Computed values

Fe3Ni2 (Pmna), (100) surface, 6.0 Å film / HSE06 (remark: doubtful: the cells may be in different spin or electronic states, so their differences needn't come from the stated change) / magnetic moment per atom 2.16 Bohr magnetons per atom
Cu4FeS4 (I-42m) / r²SCAN / magnetic moment per atom 0.44 Bohr magnetons per atom
Fe2Co2Ni (I4mm), (100) surface, 6.1 Å film / HSE06 (remark: doubtful: the run may have ended in a false, metastable or unconverged electronic or spin state) / magnetic moment per atom 2.19 Bohr magnetons per atom
RhCo2Pt (I-4m2), (100) surface, 3.7 Å film / PBEsol / magnetic moment per atom 1.37 Bohr magnetons per atom
VO2 (Cmcm), (110) slab, 4.7 Å slab / r²SCAN / magnetic moment per atom 0.33 Bohr magnetons per atom
Fe3PtNi2, (110) film, about 7 Å thick (on the ordered crystal's own axes), with Ru for the outermost Fe / HISS / magnetic moment per atom 1.72 Bohr magnetons per atom
In4MnMgSe5S3 (P1) / HSE06 / magnetic moment per atom 0.36 Bohr magnetons per atom
AuAg2Ni9C3 (P-3m1) / r²SCAN / magnetic moment per atom 0.19 Bohr magnetons per atom
ordered Ba0.5Sr0.5MnF6 (R-3m) / HSE06 / magnetic moment per atom 0.38 Bohr magnetons per atom
Ag8Mn (I4/mmm) / r²SCAN / magnetic moment per atom 0.50 Bohr magnetons per atom
EuGa (C2/m) / HSE06 / magnetic moment per atom 3.54 Bohr magnetons per atom
NiIrSr2O6 (I4/m) / HSE06 / magnetic moment per atom 0.50 Bohr magnetons per atom
Mo3FeB4 (Pm) / HSE06 / magnetic moment per atom 0.47 Bohr magnetons per atom
ZnIrCrTi (F-43m), (110) slab, 4.3 Å slab / vdW-DF-cx+SOC / magnetic moment per atom 0.80 Bohr magnetons per atom
CoIr3 (R-3m), (11-20) slab, 4.0 Å slab / PBEsol / magnetic moment per atom 0.36 Bohr magnetons per atom
InNi8 (I4/mmm), (100) slab, 7.6 Å slab / r²SCAN / magnetic moment per atom 0.55 Bohr magnetons per atom